Computed values

crystal & symmetry & functional & reflectance at a wavelength of 450 nm [%] & reflectance at a wavelength of 550 nm [%] & reflectance at a wavelength of 633 nm [%] & reflectance at a wavelength of 650 nm [%] \\
\hline
TaFe2Ru & F-43m & r2SCAN & 59 & 53 & 57 & 57 \\
Ti₄C₃ & C2/m, monoclinic & r2SCAN & 43 & 44 & 45 & 46 \\
CaRhBi₂ & Cmcm, orthorhombic & r2SCAN+rVV10 & 44 & 47 & 48 & 48 \\
Fe₂AlSi & Fm3̄m, cubic & r2SCAN & 43 & 49 & 46 & 45 \\
Mg₄ZrAg & P4/mmm, tetragonal & r2SCAN & 67 & 61 & 62 & 61 \\
In₅Bi₃ & Cmmm, orthorhombic & r2SCAN+rVV10 & 84 & 81 & 81 & 82 \\
CaPd₈Ga₄ & I4/mmm, tetragonal & r2SCAN & 54 & 55 & 58 & 60 \\
IrPd₄Al₅ & P4/mmm, tetragonal & r2SCAN & 28 & 43 & 62 & 66 \\
Y₄SiPTe₂ & P2/m, monoclinic & r2SCAN+rVV10 & 32 & 32 & 35 & 35 \\
Ag₃Zn₁₂Al & P4/mmm, tetragonal & r2SCAN & 78 & 85 & 88 & 88 \\
Sr₂CaMg₃Sn₄ & P4̄m2, tetragonal & r2SCAN & 52 & 49 & 45 & 45 \\
Ti₂RhIn & P4/mmm, tetragonal & r2SCAN & 53 & 52 & 55 & 56 \\